Q: What does r2SCAN meta-GGA give for rhombohedral Sc4RhZn2In (R-3m)?
A: The E_form is -0.6 eV/atom.

Task: estimate the r2SCAN+rVV10 result for La4IrAsSe2 (P2/m).
Answer: shear modulus 29.2 GPa, elastic modulus 76.7 GPa, lateral contraction ratio ν 0.32, ρ 7.15 g/cm³, bulk modulus −V(∂P/∂V) 68.8 GPa and universal anisotropy index (5G_V/GR + KV/KR − 6) 1.0

Q: What does r2SCAN meta-GGA give for Sc2NiIrIn4 (Amm2)?
A: The CIELAB lightness L* is 77, the CIELAB red-green coordinate a* is 2, the CIE b* is 1 and the C* is 2.

Q: What does r2SCAN+rVV10 give for monoclinic GaIrS3 (P2_1/m)?
A: The electron occupation of the 4s subshell per gallium atom is 1.0, the centre of gravity of the occupied Ga 4s states with respect to the top of the valence band is -7.65 eV, the electron occupation of the 4p subshell per gallium atom is 1.6, the electron occupation of the 5d subshell per iridium atom is 7.6, the centre of gravity of the occupied Ir 5d states with respect to the top of the valence band is -2.81 eV and the electron occupation of the 3p subshell per sulfur atom is 4.5.

Q: What does r2SCAN meta-GGA give for orthorhombic BaLa2GeN4 (Cmcm)?
A: The theoretical electronic band gap is 0.8 eV.

Task: estimate the r2SCAN meta-GGA result for hexagonal RhAl3 (P6_3/mmc).
Answer: shear modulus 68.6 GPa, elastic modulus 178 GPa, lateral contraction ratio ν 0.30, ρ 5.03 g/cm³, bulk modulus −V(∂P/∂V) 148 GPa and universal anisotropy index (5G_V/GR + KV/KR − 6) 0.80

Task: estimate the r2SCAN meta-GGA result for cubic Sc2HgTl (Fm-3m).
Answer: optical absorption per unit volume of a small spherical particle in water between 400 and 700 nm 16 μm²/μm³ and optical absorption per unit volume of a small spherical particle in water between 700 and 1350 nm 6.2 μm²/μm³

Task: estimate the r2SCAN meta-GGA result for La2Ni4In3 (Cmce).
Answer: shortest Ni–Ni bond length 2.62 Å, nearest-neighbour La–Ni distance 2.63 Å and nearest-neighbour Ni–In distance 2.66 Å

Q: What does r2SCAN meta-GGA give for orthorhombic Hf2Rh2Al (Immm)?
A: The DOS at EF is 0.69 per eV per atom.

Task: estimate the r2SCAN meta-GGA result for tetragonal Hf5MnCo4 (P4/mmm).
Answer: net magnetization 0.3 μB/atom

Task: estimate the r2SCAN meta-GGA result for tetragonal MoNi12Zn3 (P4/mmm).
Answer: net magnetization 0.0 μB/atom

Task: estimate the r2SCAN meta-GGA result for hexagonal Y6MnAl2 (P-62m).
Answer: EFG tensor eigenvalue Vzz for Mn 4.07 ×10²¹ V/m², asymmetry parameter η of the Mn EFG tensor 0.00, magnitude of CQ(Mn) 32.5 MHz, highest-frequency Mn NQR line 9.75 MHz, EFG tensor eigenvalue Vzz for Al 3.47 ×10²¹ V/m² and asymmetry parameter η of the Al EFG tensor 0.00

Task: estimate the r2SCAN meta-GGA result for tetragonal Mg4Pt15Zn (P4/mmm).
Answer: E_form -0.6 eV/atom

Task: estimate the r2SCAN meta-GGA result for tetragonal BiZnO2F (P4mm).
Answer: avg. Bader vol. (Bi) 21.1 Å^3, avg. Bader vol. (Zn) 10.0 Å^3, avg. Bader vol. (O) 13.2 Å^3 and avg. Bader vol. (F) 14.9 Å^3

Task: estimate the r2SCAN meta-GGA result for tetragonal MgZr4Rh (P4/mmm).
Answer: real permittivity ε′ at 633 nm -4.4 and imaginary dielectric function ε2(633 nm) 28

Task: estimate the r2SCAN meta-GGA result for orthorhombic ScZr4In (Cmmm).
Answer: elastic tensor component C11 106 GPa, elastic tensor component C12 66.2 GPa, elastic tensor component C13 75.9 GPa, elastic tensor component C22 102 GPa, elastic tensor component C23 79.8 GPa and elastic tensor component C33 98.0 GPa